Computed values

HSE06 on r²SCAN geometries run on a-InGaZnO4 obtained at a quenching rate of 270 K ps⁻¹, O atom (neighbours In at 2.02 Å (which has 5 O), In at 2.16 Å (5 O), In at 2.25 Å (5 O); 2.64 Å from the defect) at an O vacancy (charge +1; the missing O was bonded to 3 In and 1 Ga; nearest metals In at 2.1 Å, In at 2.3 Å, Ga at 2.7 Å, In at 2.8 Å and In at 3.6 Å) (remark: not checked against measurements; a learned potential made the glass; it may ionize in a larger cell; this form is never the stable one in HSE06) finished: ¹⁷O Fermi contact term = -94.0 MHz, ¹⁷O hyperfine coupling A_xx (smallest-magnitude principal value) = -82.0 MHz, principal ¹⁷O hyperfine coupling constant of intermediate magnitude = -83.0 MHz, largest-magnitude ¹⁷O A-tensor principal component = -117 MHz